Task: estimate the PBEsol result for a neutral S vacancy in tetragonal GeS2 (I-42d) (30-atom cell).
Answer: mean outward relaxation of the nearest neighbours around the defect -0.335 angstrom and maximum host-atom displacement Δr_max 0.533 angstrom

Q: What does PBE give for a neutral C-site vacancy in hexagonal TiWCP (P-6m2) (simulation box of 32 atoms)?
A: The mean outward relaxation of the nearest neighbours around the defect is 0.025 angstrom and the maximum host-atom displacement Δr_max is 0.080 angstrom.

Task: estimate the PBE result for a neutral Al-site vacancy (6-fold site) in theta-aluminum oxide (simulation box of 30 atoms).
Answer: mean outward relaxation of the nearest neighbours around the defect 0.216 angstrom and maximum host-atom displacement Δr_max 0.369 angstrom

Q: What does PBEsol give for a neutral Cu-site vacancy in orthorhombic Ti₂CuAl (Cmmm) (simulation box of 32 atoms)?
A: The mean outward relaxation of the nearest neighbours around the defect is 0.015 angstrom and the maximum host-atom displacement Δr_max is 0.146 angstrom.

Task: estimate the PBE result for a neutral Ti-on-Hf antisite in trigonal HfZrTiN₃ (P3m1) (simulation box of 24 atoms).
Answer: mean outward relaxation of the nearest neighbours around the defect -0.017 angstrom and maximum host-atom displacement Δr_max 0.063 angstrom

Q: What does PBE give for a neutral Y vacancy in YNi2Ge2 (I4/mmm) (25-atom cell)?
A: The mean outward relaxation of the nearest neighbours around the defect is 0.004 angstrom and the maximum host-atom displacement Δr_max is 0.067 angstrom.

Q: What does PBEsol give for a neutral S-site vacancy (site 1 of 2) in trigonal Zn₆S₂Se₃Te (P3m1) (simulation box of 36 atoms)?
A: The mean outward relaxation of the nearest neighbours around the defect is -0.201 angstrom and the maximum host-atom displacement Δr_max is 0.726 angstrom.

Q: What does PBEsol give for a neutral Cu-site vacancy in tetragonal ZrCuSiAs (P4/nmm) (simulation box of 32 atoms)?
A: The mean outward relaxation of the nearest neighbours around the defect is -0.047 angstrom and the maximum host-atom displacement Δr_max is 0.077 angstrom.

Q: What does PBE give for a neutral Se-on-S antisite in trigonal CdZnSSe (P3m1) (simulation box of 36 atoms)?
A: The mean outward relaxation of the nearest neighbours around the defect is 0.089 angstrom and the maximum host-atom displacement Δr_max is 0.093 angstrom.

Q: What does PBE give for a neutral Ni-on-Co antisite in tetragonal MnCoNi₆ (P4/mmm) (simulation box of 32 atoms)?
A: The mean outward relaxation of the nearest neighbours around the defect is 0.008 angstrom and the maximum host-atom displacement Δr_max is 0.009 angstrom.

Q: What does PBEsol give for a neutral Al-site vacancy (site 2 of 3) in orthorhombic GaAl₅As₆ (Pmm2) (simulation box of 24 atoms)?
A: The mean outward relaxation of the nearest neighbours around the defect is -0.247 angstrom and the maximum host-atom displacement Δr_max is 0.354 angstrom.

Q: What does r²SCAN give for a neutral B-site vacancy in tetragonal B₂PAs (P-4m2) (simulation box of 32 atoms)?
A: The mean outward relaxation of the nearest neighbours around the defect is 0.015 angstrom and the maximum host-atom displacement Δr_max is 0.095 angstrom.

Task: estimate the PBEsol result for a neutral Pd vacancy in BaPd2As2 (P2/m) (30-atom cell).
Answer: mean outward relaxation of the nearest neighbours around the defect -0.025 angstrom and maximum host-atom displacement Δr_max 0.066 angstrom

Q: What does PBEsol give for a neutral Al-on-In antisite in rhombohedral ScInAl₂O₆ (R3) (simulation box of 40 atoms)?
A: The mean outward relaxation of the nearest neighbours around the defect is -0.159 angstrom and the maximum host-atom displacement Δr_max is 0.222 angstrom.

Task: estimate the PBE result for a neutral Ti-site vacancy in γ-TiCu (simulation box of 32 atoms) (remark: doubtful: the result may have an error that comes from the set-up or the analysis).
Answer: mean outward relaxation of the nearest neighbours around the defect -0.066 angstrom

Task: estimate the r²SCAN result for a neutral Mo vacancy in K2MoO4 (Fd-3m) (28-atom cell).
Answer: mean outward relaxation of the nearest neighbours around the defect -0.478 angstrom and maximum host-atom displacement Δr_max 0.478 angstrom

Task: estimate the PBEsol result for a neutral Ge-on-Si antisite (site 4 of 4) in monoclinic SiGe (Pm) (simulation box of 32 atoms).
Answer: mean outward relaxation of the nearest neighbours around the defect 0.038 angstrom and maximum host-atom displacement Δr_max 0.040 angstrom

Q: What does r2SCAN+rVV10 give for a neutral Se-on-Te antisite (3-fold site) in monoclinic ZrMoSe₂Te₂ (Pm) (simulation box of 24 atoms)?
A: The mean outward relaxation of the nearest neighbours around the defect is -0.005 angstrom and the maximum host-atom displacement Δr_max is 0.215 angstrom.

Task: estimate the r²SCAN result for a neutral Si-site vacancy (site 1 of 2) in orthorhombic Si₂SnGeO₈ (Cmm2) (simulation box of 24 atoms).
Answer: mean outward relaxation of the nearest neighbours around the defect 0.132 angstrom and maximum host-atom displacement Δr_max 0.164 angstrom

Task: estimate the r²SCAN result for a neutral O vacancy in calcite-type InBO3 (R-3c) (40-atom cell).
Answer: mean outward relaxation of the nearest neighbours around the defect -0.089 angstrom and maximum host-atom displacement Δr_max 0.403 angstrom

Q: What does PBEsol give for a neutral Ge-site vacancy (site 4 of 6) in trigonal SnGe₆C (P3m1) (simulation box of 32 atoms)?
A: The mean outward relaxation of the nearest neighbours around the defect is -0.421 angstrom and the maximum host-atom displacement Δr_max is 0.457 angstrom.

Task: estimate the PBEsol result for a neutral Cl vacancy in Sc2BiO4Cl (P4/mmm) (32-atom cell).
Answer: mean outward relaxation of the nearest neighbours around the defect 0.001 angstrom and maximum host-atom displacement Δr_max 0.019 angstrom

Q: What does PBE give for a neutral K vacancy in KLuS2 (R-3m) (28-atom cell)?
A: The mean outward relaxation of the nearest neighbours around the defect is 0.026 angstrom and the maximum host-atom displacement Δr_max is 0.109 angstrom.

Q: What does r²SCAN give for a neutral Ti-site vacancy (site 3 of 4) in monoclinic Ti₃CN₂ (C2/m) (simulation box of 36 atoms)?
A: The mean outward relaxation of the nearest neighbours around the defect is 0.069 angstrom and the maximum host-atom displacement Δr_max is 0.106 angstrom.

Task: estimate the PBEsol result for a neutral W vacancy (next to 4 Mo and 4 W) in W3Mo2 (I4/mmm) (25-atom cell).
Answer: mean outward relaxation of the nearest neighbours around the defect -0.018 angstrom and maximum host-atom displacement Δr_max 0.022 angstrom

Task: estimate the r²SCAN result for a neutral Ga-on-As antisite (next to 3 Ga and 1 In) in triclinic In₄Ga₂P₃As₃ (P1) (simulation box of 24 atoms).
Answer: mean outward relaxation of the nearest neighbours around the defect 0.010 angstrom and maximum host-atom displacement Δr_max 0.084 angstrom

Q: What does PBEsol give for a neutral Al-site vacancy in CuPt-ordered GaAlAs₂ (simulation box of 28 atoms)?
A: The mean outward relaxation of the nearest neighbours around the defect is -0.271 angstrom and the maximum host-atom displacement Δr_max is 0.277 angstrom.

Q: What does PBEsol give for a neutral Ta-site vacancy in monoclinic lanthanum tantalate (simulation box of 24 atoms)?
A: The mean outward relaxation of the nearest neighbours around the defect is -0.188 angstrom and the maximum host-atom displacement Δr_max is 1.378 angstrom.

Task: estimate the PBE result for a neutral Co-site vacancy (site 1 of 3) in orthorhombic CoNiAl₂ (Imm2) (simulation box of 24 atoms).
Answer: mean outward relaxation of the nearest neighbours around the defect -0.054 angstrom and maximum host-atom displacement Δr_max 0.067 angstrom

Q: What does PBEsol give for a neutral Si-site vacancy in rhombohedral Ru₄Pb₃Si (R3) (simulation box of 32 atoms)?
A: The mean outward relaxation of the nearest neighbours around the defect is 0.039 angstrom and the maximum host-atom displacement Δr_max is 0.311 angstrom.

Task: estimate the PBEsol result for a neutral F-site vacancy in tetragonal sodium octafluoroprotactinate(V) (I4/mmm) (simulation box of 24 atoms).
Answer: mean outward relaxation of the nearest neighbours around the defect -0.051 angstrom and maximum host-atom displacement Δr_max 0.391 angstrom

Task: estimate the PBE result for a neutral Sc-site vacancy in monoclinic scandium tantalate (C2/c) (simulation box of 24 atoms).
Answer: mean outward relaxation of the nearest neighbours around the defect 0.157 angstrom and maximum host-atom displacement Δr_max 0.315 angstrom